First-principles data

Crystal	System	Method	Remark	ΔE$_{rxn}$ per molecule (vs uncoated surface + gas, negative if favourable) [eV]
bare AlN(10-10)	ordered monolayer of the thiol C6H6S (R-SH → RS* + H*, R = phenyl, H* on a surface anion), 2.59 molecules per nm², 2 per cell	optB88-vdW on rev-vdW-DF2 geometries	not checked against measurements	-3.64
clean Rh(111)	ordered monolayer of the carboxylic acid C7HF5O2 (R-COOH → RCOO* + ½ H2, R = pentafluorophenyl), 4.02 molecules per nm², 2 per cell	optB88-vdW on rev-vdW-DF2 geometries	not checked against measurements	-1.71